Q: What does HSE06 on r²SCAN geometries give for a Ga atom (neighbours O at 1.91, 1.92, 2.04 and 2.08 Å; nearest metal In at 2.99 Å; 2.21 Å from the defect) with the most spin in its sphere at an O vacancy (charge +1; the missing O was bonded to 1 In and 2 Ga; nearest metals Ga at 2.2 Å, In at 2.3 Å, Ga at 2.9 Å, In at 2.9 Å and Zn at 3.6 Å) in amorphous InGaZnO4 (remark: not checked against measurements; a learned potential made the glass; this method's Ga and In couplings were 30 to 70% too small in two measured radicals; the isotropic part lacks core polarization; this form is never the stable one in HSE06)?
A: The ⁶⁹Ga isotropic hyperfine coupling constant is 1265 MHz, the gallium-69 principal hyperfine value of least magnitude is 1216 MHz, the ⁶⁹Ga hyperfine principal value (intermediate in magnitude) is 1219 MHz and the principal value of A(⁶⁹Ga) with the largest magnitude is 1360 MHz.

Task: estimate the HSE06 on r²SCAN geometries result for a Ga atom (neighbours O at 1.81, 1.84, 1.86 and 1.87 Å; nearest metal Zn at 2.78 Å; 5.83 Å from the defect) at an O vacancy holding one H (charge 0; as H on metal; the missing O was bonded to 2 Ga and 1 Zn; nearest metals Zn at 1.9 Å, Ga at 2.0 Å, Ga at 2.5 Å, Ga at 2.7 Å and Ga at 3.2 Å) in amorphous ternary oxide containing gallium and zinc in a mole ratio of 2 to 1 (remark: not checked against measurements; a learned potential made the glass; this method's Ga and In couplings were 30 to 70% too small in two measured radicals; the isotropic part lacks core polarization; this form is never the stable one in HSE06).
Answer: ⁶⁹Ga isotropic hyperfine coupling constant 54.8 MHz, gallium-69 principal hyperfine value of least magnitude 52.0 MHz, ⁶⁹Ga hyperfine principal value (intermediate in magnitude) 52.1 MHz and principal value of A(⁶⁹Ga) with the largest magnitude 60.4 MHz

Task: estimate the LAK on r²SCAN geometries result for a Ga atom (neighbours O at 1.81, 1.85 and 1.90 Å; H at 1.62 Å; nearest metal Zn at 3.00 Å; 1.62 Å from the defect) at an O vacancy holding one H (charge 0; as H on metal; the missing O was bonded to 2 Ga and 1 Zn; nearest metals Zn at 1.8 Å, Ga at 1.9 Å, Ga at 2.1 Å, Zn at 3.4 Å and Ga at 3.5 Å) in amorphous Ga-Zn oxide (Ga:Zn = 1:1) (remark: not checked against measurements; a learned potential made the glass; the isotropic part lacks core polarization; this form is never the stable one in HSE06).
Answer: ⁶⁹Ga isotropic hyperfine coupling constant 425 MHz, gallium-69 principal hyperfine value of least magnitude 405 MHz, ⁶⁹Ga hyperfine principal value (intermediate in magnitude) 406 MHz and principal value of A(⁶⁹Ga) with the largest magnitude 462 MHz

Task: estimate the HSE06 on r²SCAN geometries result for a Ga atom (neighbours O at 1.85, 1.86, 1.86 and 1.91 Å; nearest metal In at 3.12 Å; 4.57 Å from the defect) at an O vacancy (charge +1; the missing O was bonded to 2 In and 2 Zn; nearest metals In at 2.0 Å, Zn at 2.1 Å, Zn at 2.3 Å, In at 2.8 Å and Zn at 3.2 Å) in amorphous phase of In-Ga-Zn-O with 1:3:2 cation stoichiometry (remark: not checked against measurements; a learned potential made the glass; this method's Ga and In couplings were 30 to 70% too small in two measured radicals; the isotropic part lacks core polarization; this form is never the stable one in HSE06).
Answer: ⁶⁹Ga isotropic hyperfine coupling constant 132 MHz, gallium-69 principal hyperfine value of least magnitude 126 MHz, ⁶⁹Ga hyperfine principal value (intermediate in magnitude) 127 MHz and principal value of A(⁶⁹Ga) with the largest magnitude 142 MHz

Task: estimate the LAK on r²SCAN geometries result for a Ga atom (neighbours O at 1.87, 1.88, 1.97 and 2.00 Å; nearest metal Ga at 2.94 Å; 4.05 Å from the defect) with the most spin in its sphere at an O vacancy holding one H (charge 0; as H on metal; the missing O was bonded to 1 In, 2 Ga and 1 Zn; nearest metals Ga at 1.8 Å, Zn at 2.1 Å, In at 2.3 Å, Ga at 2.5 Å and Ga at 3.5 Å) in amorphous In-Ga-Zn oxide (In:Ga:Zn = 1:4:1) (remark: not checked against measurements; a learned potential made the glass; it may ionize in a larger cell; the isotropic part lacks core polarization; this form is never the stable one in HSE06).
Answer: ⁶⁹Ga isotropic hyperfine coupling constant 2580 MHz, gallium-69 principal hyperfine value of least magnitude 2519 MHz, ⁶⁹Ga hyperfine principal value (intermediate in magnitude) 2523 MHz and principal value of A(⁶⁹Ga) with the largest magnitude 2698 MHz

Task: estimate the HSE06 on r²SCAN geometries result for a Ga atom (neighbours O at 1.87, 1.94, 2.02 and 2.04 Å; H at 1.68 Å; nearest metal Ga at 3.02 Å; 1.68 Å from the defect) at an O vacancy holding one H (charge 0; as H on metal; the missing O was bonded to 3 Ga; nearest metals Ga at 1.5 Å, Ga at 1.8 Å, Ga at 2.1 Å, Ga at 3.2 Å and Ga at 3.7 Å) in amorphous ternary oxide containing gallium and zinc in a mole ratio of 5 to 1 (remark: not checked against measurements; a learned potential made the glass; this method's Ga and In couplings were 30 to 70% too small in two measured radicals; the isotropic part lacks core polarization; this form is never the stable one in HSE06).
Answer: ⁶⁹Ga isotropic hyperfine coupling constant 414 MHz, gallium-69 principal hyperfine value of least magnitude 389 MHz, ⁶⁹Ga hyperfine principal value (intermediate in magnitude) 390 MHz and principal value of A(⁶⁹Ga) with the largest magnitude 462 MHz

Q: What does r²SCAN give for a Ga atom (neighbours O at 1.85, 1.85, 1.86 and 1.89 Å; nearest metal Ga at 3.02 Å; 4.64 Å from the defect) at an O vacancy holding one H (charge 0; as H on metal; the missing O was bonded to 3 Ga; nearest metals Ga at 1.8 Å, Ga at 2.0 Å, Ga at 2.1 Å, Ga at 3.2 Å and Ga at 3.4 Å) in Ga2O3 in the amorphous state (remark: not checked against measurements; a learned potential made the glass; this method's Ga and In couplings were 30 to 70% too small in two measured radicals; the isotropic part lacks core polarization; this form is never the stable one in HSE06)?
A: The ⁶⁹Ga isotropic hyperfine coupling constant is 56.1 MHz, the gallium-69 principal hyperfine value of least magnitude is 54.0 MHz, the ⁶⁹Ga hyperfine principal value (intermediate in magnitude) is 54.0 MHz and the principal value of A(⁶⁹Ga) with the largest magnitude is 60.3 MHz.

Q: What does HSE06 on r²SCAN geometries give for a Ga atom (neighbours O at 1.82, 1.85, 1.90 and 1.92 Å; nearest metal Zn at 2.82 Å; 4.59 Å from the defect) at an O vacancy holding one H (charge 0; as H on metal; the missing O was bonded to 4 Zn; nearest metals Zn at 1.9 Å, Zn at 1.9 Å, Zn at 1.9 Å, Zn at 2.7 Å and Zn at 2.9 Å) in amorphous ternary oxide containing gallium and zinc in a mole ratio of 1 to 5 (remark: not checked against measurements; a learned potential made the glass; it may ionize in a larger cell; this method's Ga and In couplings were 30 to 70% too small in two measured radicals; the isotropic part lacks core polarization; this form is never the stable one in HSE06)?
A: The ⁶⁹Ga isotropic hyperfine coupling constant is 46.7 MHz, the gallium-69 principal hyperfine value of least magnitude is 45.1 MHz, the ⁶⁹Ga hyperfine principal value (intermediate in magnitude) is 45.3 MHz and the principal value of A(⁶⁹Ga) with the largest magnitude is 49.7 MHz.

Task: estimate the HSE06 on r²SCAN geometries result for a Ga atom (neighbours O at 1.90, 1.92, 1.97, 1.99 and 2.03 Å; nearest metal Ga at 2.85 Å; 4.62 Å from the defect) at interstitial H (charge 0; as unbonded H; nearest metals Ga at 2.2 Å, Ga at 2.9 Å, Ga at 3.0 Å, Ga at 3.1 Å and Ga at 3.1 Å) in amorphous In-Ga oxide (In:Ga = 1:5) (remark: a learned potential made the glass; this method's Ga and In couplings were 30 to 70% too small in two measured radicals; the isotropic part lacks core polarization; this form is never the stable one in HSE06).
Answer: ⁶⁹Ga isotropic hyperfine coupling constant 8.8 MHz, gallium-69 principal hyperfine value of least magnitude 7.5 MHz, ⁶⁹Ga hyperfine principal value (intermediate in magnitude) 7.6 MHz and principal value of A(⁶⁹Ga) with the largest magnitude 11.4 MHz